First-principles data

orthorhombic TbScO₃ [No. 62] by rVV10 → formation energy -3.77 eV/atom
CaTaO2N [Pmc21] by rev-vdW-DF2 → formation energy -2.59 eV/atom
orthorhombic Ir₂S₃ [No. 60] by DFT (PBE) → formation energy -0.37 eV/atom; vs observed: formation enthalpy -234 kJ/mol
ferberite (FeWO4) [P2/c] by BLYP → formation energy -1.93 eV/atom; vs observed: formation enthalpy -1154.8 kJ/mol (ferberite, 298.15 K)
stannite-type Cu₂CdSnSe₄ by r²SCAN0 → formation energy -0.57 eV/atom
alpha-Bi₂O₂(SeO₃) [No. 39] by DFT (PBEsol) → formation energy -1.18 eV/atom; vs observed: formation enthalpy -902.5 kJ/mol, or -1.169 eV/atom (298.15 K, determinations scatter widely, none recommended, solution calorimetry)
orthorhombic Cs₂CdGe₃S₈ [No. 19] by HSE06 hybrid DFT → formation energy -0.79 eV/atom
GdPdBi [F-43m] by B3LYP → formation energy -1.14 eV/atom
hexagonal Cr₂GaC [No. 194] by vdW-DF3-opt2 → formation energy -0.17 eV/atom
tetragonal RbSn₂Br₅ [No. 140] by vdW-DF2 → formation energy -1.15 eV/atom
perovskite KCoF₃ [No. 221] by r²SCANh → formation energy -2.79 eV/atom
Ta₄AlC₃ MAX phase by DFT (PBE) → formation energy -0.52 eV/atom